First-principles data

Mo-Pt compound Mo3Pt5 in Pmm2, +3.6% uniaxial strain parallel to [100] | HISS | density of states within about 0.2 eV of the Fermi level 0.570 states/eV per atom